{"compound": "Ta2VRu", "space_group": "P4/mmm", "method": "PET-OMat-S (machine-learned potential)", "E_form [eV per atom]": -0.30}
{"compound": "Ca2LaGeN", "space_group": "P4/mmm", "method": "MVS", "DOS near EF (about ±0.4 eV) [states/eV per atom]": 0.040}
{"compound": "Ba4ZnCd", "space_group": "P4/mmm", "system": "1 + 1 superlattice", "method": "PET-OMAD-S (machine-learned potential)", "cell volume per atom [Å^3/atom]": 42.0}
{"compound": "AlSb", "space_group": "P42/mnm", "method": "PBEsol+D3(BJ)", "median of the optical transition energies [eV]": 3.524}